Calculated properties

Calculations on Fm-3m Rh(111) covered by P6_3/mmc Sr(0001) with r2SCAN+rVV10 yield a work of separation of 2.91 J/m², a shortest distance across of 2.67 Å and a contact potential of -2.26 eV.
With r2SCAN+rVV10, we obtain for P6_3/mmc Hf(0001) covered by Fddd TiSi2(001) a work of separation of 4.03 J/m², a shortest distance across of 2.54 Å and a contact potential of -0.98 eV.